DFT results

gaseous titanium tetrafluoride (TiF4), F atom (bonded to Ti; one of 4 alike), isolated, in vacuum / r2SCAN+rVV10 / F-Ti bond distance: 1.75 Å
a-Al₂O₃ with OH coverage of 7.2 nm⁻², F atom (bonded to Ti; one of 3 alike) of intact adsorbed TiF4, adsorption density 0.90 nm⁻² / r2SCAN+rVV10 (remark: one small patch, and a learned potential made the glass; the surface is metastable, as it has a lower form; partly dissociated, with a bond stretched by over 18%; a bond of the surface opens) / F-Ti bond distance: 1.79 Å / Δz above the uppermost heavy atom of the adsorbate-free surface: -0.1 Å